Calculated properties

NiCo₂Fe (space group R3m, rhombohedral), (112̄0) surface plane, 3.7 Å film; r2SCAN meta-GGA; net magnetic moment μ 1.94 μB/atom
BaAg2BSe4 (space group I-42m), (100) surface, 17.0 Å film; DFT-LDA (remark: doubtful: it includes the strain energy of another functional's geometry); specific surface energy 0.55 J/m2
Ag₅Pt₇ (space group P2/m, monoclinic), point defect Zn_{Ag} (next to 5 Ag and 7 Pt), 1 in 10; r2SCAN meta-GGA; lattice parameter a 6.293 Å; b 3.970 Å; c-axis lattice parameter 7.996 Å; ⟨dNN⟩ (dopant site, 12-fold coordination) 2.796 Å; ΔV_atom/V_atom -0.842 %
La₃N₂S (space group P3̄m1, trigonal), point defect V_{N}×, 24-atom cell; SCAN+rVV10; average DOS within approximately ±0.4 eV of the Fermi level 0.385 states/eV per atom
In₃Au (space group Pmmn, orthorhombic); HSE06 hybrid DFT (remark: doubtful); average DOS within approximately ±0.2 eV of the Fermi level 0.363 states/eV per atom
Al (space group I4/mmm), Ir substituting for Al, 3.12% Ir; r2SCAN meta-GGA; average DOS within approximately ±0.4 eV of the Fermi level 0.361 states/eV per atom
Ga₄Pd₃Ba (space group P4/mmm, tetragonal); HSE06 hybrid DFT; ΔEf -0.67 eV atom⁻¹
ZrTi3Ge2 (space group I4mm), (100) surface, 3.7 Å film; DFT (PBEsol); specific surface energy 2.16 J/m2
VMgGe (space group P4/nmm, tetragonal), (100) surface plane, 9.5 Å film; HSE06 hybrid DFT; computed Eg 0.00 eV
Ga₅RhSc (space group P4/mmm, tetragonal), point defect V_{Rh}×, 28-atom cell, from the pure elements; DFT-LDA (remark: doubtful: it includes the strain energy of another functional's geometry); E_f 2.50 eV
CdK₂GeSe₄ (space group I4̄, tetragonal); r2SCAN meta-GGA; ΔEf -0.94 eV atom⁻¹
ZnHg₂STe₂ (space group I4̄m2, tetragonal), (100) surface plane, 4.3 Å film; HSE06 hybrid DFT; computed Eg^dir 1.738 eV